titanium(101̄1)/magnesium heptaboride (001) interface / r2SCAN+rVV10 / shortest distance across: 2.21 Å / interface dipole: 0.0344 eV
R-3m Sb(0001) on Pnma Sb2S3(100) / r2SCAN+rVV10 / shortest distance across: 3.42 Å / interface dipole: -0.00374 eV
germanium(100)/cubic strontium zirconate (100) interface / r2SCAN+rVV10 / shortest distance across: 1.94 Å / interface dipole: 3.05 eV
molybdenum phosphide (0001)/bismuth selenide (0001) interface / r2SCAN+rVV10 / shortest distance across: 2.48 Å / interface dipole: -1.71 eV
Cmcm TiSi2(010) on P-3m1 SrMg2N2(10-11) / r2SCAN+rVV10 / shortest distance across: 1.82 Å / interface dipole: 2.62 eV
Pm-3m ScPd3(110) on Fd-3m ZnAl2O4(110) / r2SCAN+rVV10 / shortest distance across: 1.99 Å / interface dipole: -0.863 eV
titanium(III) oxide (112̄0)/AgYTe₂(101) interface / r2SCAN+rVV10 / shortest distance across: 2.14 Å / interface dipole: -0.595 eV
titanium nitride (100)/barium fluoride (111) interface, lattice match 3 / r2SCAN+rVV10 / shortest distance across: 2.04 Å / interface dipole: 1.30 eV
bismuth(0001)/calcium sulfide (100) interface / r2SCAN+rVV10 / shortest distance across: 3.38 Å / interface dipole: 0.391 eV
Fm-3m ScAs(100) on Pnma CaZrO3(001) / r2SCAN+rVV10 / shortest distance across: 2.02 Å / interface dipole: 1.28 eV
I4/m Zr5Te4(110) on Pnma NaMgF3(101) / r2SCAN+rVV10 / shortest distance across: 2.33 Å / interface dipole: 1.92 eV
Fm-3m K2Te(111) on Fd-3m Si(111), fit 2 / r2SCAN+rVV10 / shortest distance across: 2.76 Å
copper(110)/AlGaN₂(100) [wurtzite (11-20)] interface, lattice match 3 / r2SCAN+rVV10 / shortest distance across: 1.98 Å / interface dipole: -0.132 eV
F-43m BP(110) on R-3m B6As(10-11) / r2SCAN+rVV10 / shortest distance across: 1.81 Å / interface dipole: -0.0300 eV
scandium trialuminide (100)/aluminum antimonide (100) interface / r2SCAN+rVV10 / shortest distance across: 2.73 Å / interface dipole: -0.853 eV
manganese aluminum (201)/potassium selenide (110) interface, lattice match 2 / r2SCAN+rVV10 / shortest distance across: 2.62 Å / interface dipole: 2.48 eV
nickel(II) sulfide (112̄0)/magnesium fluoride (100) interface, lattice match 2 / r2SCAN+rVV10 / shortest distance across: 2.95 Å / interface dipole: -0.0574 eV
titanium nitride (100)/CaPtO₃(011) interface / r2SCAN+rVV10 / shortest distance across: 1.90 Å / interface dipole: -2.42 eV
chromium aluminum carbide (0001)/Cu₂CdSiTe₄(110) interface / r2SCAN+rVV10 / shortest distance across: 2.51 Å / interface dipole: 0.0708 eV
palladium(100)/barium stannate (100) interface / r2SCAN+rVV10 / shortest distance across: 2.16 Å / interface dipole: 0.500 eV
ruthenium(0001)/sodium sulfide (111) interface / r2SCAN+rVV10 / shortest distance across: 3.05 Å / interface dipole: 2.27 eV
cesium bromide (100)/indium phosphide (100) interface, lattice match 2 / r2SCAN+rVV10 / shortest distance across: 2.84 Å
P6/mmm TaB2(10-12) on Pc Ag2ZnSiS4(010) / r2SCAN+rVV10 / shortest distance across: 2.23 Å / interface dipole: -0.874 eV
lanthanum monoselenide (100)/magnesium germanium arsenide (110) interface, lattice match 2 / r2SCAN+rVV10 / shortest distance across: 2.93 Å / interface dipole: -1.92 eV